Calculated properties

Formula & System & Functional & Remark & Result \\
\hline
amorphous HfO₂ with 6.7×10¹⁴ OH/cm² & reaction HfI4 → HfI4* (between the inhibitors) at a full inhibitor layer of (dimethylamino)trimethylsilane (bound by SiMe3(NMe2) + H* → SiC3H9* + C2H7N; 2.5 per nm²), less one molecule per cell,, 1.19 nm² cell & HSE06-D3(BJ)//r²SCAN+rVV10 & not checked against measurements; a higher saddle may lie on the way; a lower path may exist; one patch of a glass that a learned potential made; the top may be a constrained point on the way into the layer & transition-state level, with the zero of energy at the separated reactants -1.12 eV; Ea from the adsorbed state 0.85 eV \\
tetragonal (P42/nmc) HfO₂:Gd,F with Gd at a cation-site fraction of 3.12% and F at an anion-site fraction of 1.56% & stress-free, one quasi-random Hf31GdO63F cell & r²SCAN+rVV10 & - & effective coordination of F atoms 3.0; average bond length of F 2.230 Å \\